Computed values

PET-MAD-S 1.6 (machine-learned potential) gives cubic KSrHgP (space group F-43m) a bulk modulus of 33 GPa.
HSE gives monoclinic NbRh (space group P2<sub>1</sub>/m) a computed band gap of 0.00 eV. In the lab, NbRh (L1_0, P4/mmm) shows a band gap of 0 eV (a metal, no gap).
GGA-PBEsol predicts that NaLuO2 (space group P63/mmc) (at 6 GPa) (remark: without LO-TO splitting) has a highest zone-center phonon of 532 cm-1.
HSE predicts that LaAgO3 (space group Ama2) has a volume of 14.9 Å³/atom.
r2SCAN-L predicts that monoclinic Ru<sub>4</sub>As<sub>6</sub>BiP (space group Cm) has an electron effective mass of 0.84 m_e.
PET-MAD-S 1.6 (machine-learned potential) gives orthorhombic Li<sub>2</sub>Ga (space group Cmcm) (uniaxial [010] strain of +2%, laterally clamped) a lowest optical phonon at the zone centre (negative if imaginary) of 79.12 cm⁻¹.
GGA-PBEsol gives orthorhombic NbMoSi<sub>4</sub>C<sub>6</sub> (space group Pmm2) a volume of 11.3 Å³/atom.
GGA-PBEsol gives hexagonal SrPt<sub>2</sub>Ga<sub>3</sub> (space group P6/mmm) a bulk modulus of 108 GPa.
PET-OMAD-S (machine-learned potential) gives cubic Na<sub>8</sub>SeO<sub>3</sub> (space group Pm-3m) an elastic Debye temperature of 374.7 K.
evGW@r2SCAN gives orthorhombic In<sub>2</sub>BAs<sub>2</sub>Sb (space group Imm2) a computed smallest direct gap of 0.743 eV.
GGA-PBEsol gives monoclinic Ba<sub>2</sub>Cu<sub>2</sub>Cd<sub>2</sub>S<sub>5</sub> (space group C2/m) (uniaxial [001] strain of -2%) an energy relative to the unstrained cell of 1.921 meV/atom and a uniaxial stress, positive in tension of -1.447 GPa.
PET-OMat-S (machine-learned potential) predicts that monoclinic ordered BeZnS<sub>0.5</sub>Te<sub>1.5</sub> (space group Pm) has a formation energy of -0.50 eV/atom.